Simulation summary

| crystal | space group | case | functional | remark | result | experimental value |
|---|---|---|---|---|---|---|
| disilicon dinitride oxide | No. 36 | Re at the Si position | HSE06 hybrid DFT | spin-orbit coupling matters here, and is left out; less sure for a partly filled d or f shell; the host's gap may be too narrow | (2+/+) level relative to the valence band maximum 0.91 eV; (2+/+) level's depth below the conduction band minimum 5.68 eV; (+/0) level relative to the valence band maximum 2.70 eV; (+/0) level's depth below the conduction band minimum 3.89 eV; (0/-) level relative to the valence band maximum 4.50 eV; (0/-) level's depth below the conduction band minimum 2.10 eV | - |
| monoclinic HfO2 | P21/c | Au on Hf's site, net spin 1 μB at charge -4 and 0 μB at charge -5 | HISS | it has rearranged away from the named sites; one charge is never the lowest (negative U); an unsure charge correction; this method missed its lab check | (4-/5-) level relative to the valence band maximum 4.95 eV; (4-/5-) level's depth below the conduction band minimum 1.63 eV | - |
| alpha-quartz silicon(IV) oxide | No. 154 | Re at the Si position | r2SCAN with HSE06 band edges | spin-orbit coupling matters here, and is left out; less sure for a partly filled d or f shell; the host's gap may be too narrow | (+/0) level relative to the valence band maximum 3.90 eV; (+/0) level's depth below the conduction band minimum 3.90 eV; (0/-) level relative to the valence band maximum 5.81 eV; (0/-) level's depth below the conduction band minimum 1.99 eV; (-/2-) level relative to the valence band maximum 6.49 eV; (-/2-) level's depth below the conduction band minimum 1.30 eV | - |
| N substitutional at the Se site of freestanding single-layer 1T-SnSe<sub>2</sub> | - | - | rev-vdW-DF2 | such values missed their lab check | (2+/+) level relative to the valence band maximum -0.81 eV; (2+/+) level's depth below the conduction band minimum 1.53 eV; vacuum-referenced (+2/+1) charge transition level -6.99 eV; (+/0) level relative to the valence band maximum 0.66 eV; (+/0) level's depth below the conduction band minimum 0.05 eV; vacuum-referenced (+1/0) charge transition level -5.51 eV | - |
| fluorite calcium difluoride | - | Ge at the Ca position | G0W0 from r2SCAN + r2SCAN relaxation energies | a charge may not be stable; the host's gap may be too narrow; not converged with the cell's size; not checked against measurements | (0/-) level relative to the valence band maximum 9.72 eV; (-/2-) level relative to the valence band maximum 9.66 eV | - |
| zinc-blende Ge<sub>0.5</sub>Si<sub>0.5</sub> | No. 216 | Bi at the Ge position | HSE06 + a hydrogenic model with r2SCAN's band mass | spin-orbit coupling matters here, and is left out; this method missed its lab check | (+/0) level relative to the valence band maximum 1.07 eV; (+/0) level's depth below the conduction band minimum 0.02 eV | - |
| ordered In<sub>0.75</sub>Al<sub>0.25</sub>As | No. 215 | Zr at the In position, alloy with an ordered atomic arrangement | r2SCAN+rVV10 with HSE06 band edges + a hydrogenic model with r2SCAN's band mass | spin-orbit coupling matters here, and is left out; less sure for a partly filled d or f shell; this method missed its lab check | (+/0) level relative to the valence band maximum 1.03 eV; (+/0) level's depth below the conduction band minimum 0.00 eV | - |
| germanium | - | Mn interstitial, spin magnetic moments of 5 and 4 μB in charge states +2 and +1, respectively | HISS | this method missed its lab check | (2+/+) level relative to the valence band maximum 0.66 eV; (2+/+) level's depth below the conduction band minimum 0.40 eV | - |
| Ag on Pt's site in free-standing monolayer 1T-PtSe2 | - | - | dielectric-dependent range-separated hybrid r2SCAN | depends on the cell's size; such values missed their lab check | (-/2-) level relative to the valence band maximum 2.57 eV; (-/2-) level's depth below the conduction band minimum -0.09 eV; vacuum-referenced (-1/-2) charge transition level -3.88 eV | - |
| ordered PbZr<sub>0.5</sub>Ti<sub>0.5</sub>O<sub>3</sub> | No. 160 | As at the O position, 9b site bonded to 1 Zr, 1 Ti and 1 Pb, average bond length 2.19 Å | r2SCAN with HSE06 band edges | the host's gap is unsure; this method missed its lab check | (3+/-) level relative to the valence band maximum 2.13 eV; (3+/-) level's depth below the conduction band minimum 1.74 eV | - |
| orthorhombic tritantalum pentanitride | - | Ni at the Ta position, occupying 8f with 6 N neighbours at an average 2.09 Å | DD-RSH-CAM | less sure for a partly filled d or f shell; this method missed its lab check | (-/2-) level relative to the valence band maximum 0.27 eV; (-/2-) level's depth below the conduction band minimum 2.03 eV; (2-/3-) level relative to the valence band maximum 0.88 eV; (2-/3-) level's depth below the conduction band minimum 1.42 eV | - |
| Co on W's site beside a vacancy of Se in free-standing monolayer 2H-WSe2 | - | - | rev-vdW-DF2 | such values missed their lab check | (+/0) level relative to the valence band maximum 0.22 eV; (+/0) level's depth below the conduction band minimum 1.38 eV; vacuum-referenced (+1/0) charge transition level -5.09 eV; (0/-) level relative to the valence band maximum 1.18 eV; (0/-) level's depth below the conduction band minimum 0.42 eV; vacuum-referenced (0/-1) charge transition level -4.13 eV | - |
| magnesium monoxide | - | Mg monovacancy paired with Li at the Mg position, ground-state structure at each charge state q | DD-r2SCAN | the pair may not be bound; not checked against measurements | (-/2-) level relative to the valence band maximum 2.51 eV; d(E<sub>T</sub> − E<sub>V</sub>)/dp, -1/-2 level 13 meV/GPa; ∂(E<sub>CBM</sub> − ε(-1/-2))/∂P 51 meV/GPa | - |
| tetragonal perovskite barium metatitanate | - | Fe at the Ti position | HSE06 hybrid DFT | the perfect host is probably unstable at 0 K; less sure for a partly filled d or f shell; the host's gap is unsure; this method missed its lab check | (2+/+) level relative to the valence band maximum 0.41 eV; (2+/+) level's depth below the conduction band minimum 2.96 eV; (+/-) level relative to the valence band maximum 0.59 eV; (+/-) level's depth below the conduction band minimum 2.77 eV; (-/2-) level relative to the valence band maximum 2.51 eV; (-/2-) level's depth below the conduction band minimum 0.86 eV | - |
| ordered GeSe<sub>0.75</sub>S<sub>0.25</sub> | No. 2 | C at the Ge position, chemically ordered alloy, 2i site, 3 Se neighbors, mean bond length 2.55 Å | DD-RSH-CAM | a charge may not be stable | (2+/+) level relative to the valence band maximum 0.17 eV; (2+/+) level's depth below the conduction band minimum 1.25 eV | - |
| cubic BAs | F-43m | Cl on As's site | HSE06 hybrid DFT | - | (2+/+) level relative to the valence band maximum 0.43 eV; (2+/+) level's depth below the conduction band minimum 1.39 eV; (+/0) level relative to the valence band maximum 0.77 eV; (+/0) level's depth below the conduction band minimum 1.05 eV | - |
| C | Fd-3m | N on C's site next to Si on C's site, in its lowest form at each charge | r2SCAN meta-GGA | - | (0/-) level relative to the valence band maximum 3.71 eV; d(E<sub>T</sub> − E<sub>V</sub>)/dp, 0/-1 level 2 meV/GPa; ∂(E<sub>CBM</sub> − ε(0/-1))/∂P 3 meV/GPa | - |
| beta-trisilicon tetranitride | - | Pt interstitial, spin magnetic moments of 1 and 0 μB in charge states -1 and -2, respectively | r2SCAN meta-GGA | one charge is never the lowest (negative U); this method missed its lab check | (-/2-) level relative to the valence band maximum 3.26 eV; (-/2-) level's depth below the conduction band minimum 1.73 eV | - |
| monoclinic zirconium(IV) oxide | No. 14 | B interstitial | DD-RSH-CAM | a lower state may be missing; this method missed its lab check | (3+/+) level relative to the valence band maximum 4.75 eV; (3+/+) level's depth below the conduction band minimum 1.54 eV; (+/-) level relative to the valence band maximum 5.52 eV; (+/-) level's depth below the conduction band minimum 0.77 eV | - |
| N on S's site beside N on S's site across the layer in free-standing monolayer 2H-MoS2 | - | - | dielectric-dependent range-separated hybrid r2SCAN | such values missed their lab check | (0/-) level relative to the valence band maximum 1.96 eV; (0/-) level's depth below the conduction band minimum 0.79 eV; vacuum-referenced (0/-1) charge transition level -4.69 eV; (-/2-) level relative to the valence band maximum 2.44 eV; (-/2-) level's depth below the conduction band minimum 0.31 eV; vacuum-referenced (-1/-2) charge transition level -4.22 eV | - |
| ordered Ge<sub>0.25</sub>Si<sub>0.75</sub> | No. 115 | Ga at the Si position, chemically ordered alloy, 2g lattice site, coordination shell of 2 Si and 2 Ge with mean radius 2.38 Å | DD-RSH-CAM | may be too deep; this method missed its lab check | (0/-) level relative to the valence band maximum 0.27 eV; (0/-) level's depth below the conduction band minimum 0.63 eV | - |
| elemental silicon | - | substitutional Tl dopant | HSE06 hybrid DFT | spin-orbit coupling matters here, and is left out; may be too deep; not checked against measurements | (0/-) level relative to the valence band maximum 0.40 eV; (0/-) level's depth below the conduction band minimum 0.74 eV | Si (Fd-3m): defect level above the valence band = 0.26 eV (for Tl, 300 K, acceptor) |
| gallium mononitride | - | N monovacancy paired with Sc at the Ga position, spin magnetic moments of 0 and 1 μB in charge states +1 and 0, respectively | DD-r2SCAN | - | (+/0) level relative to the valence band maximum 2.86 eV; (+/0) level's depth below the conduction band minimum 0.83 eV | - |
| hexagonal lanthanum sesquioxide | No. 164 | Mo interstitial | G0W0 from r2SCAN + r2SCAN relaxation energies | a lower state may be missing; less sure for a partly filled d or f shell; r2SCAN misplaces the host's 4f levels; the host's gap may be too narrow; not converged with the cell's size; not checked against measurements | (+/0) level relative to the valence band maximum 4.03 eV | - |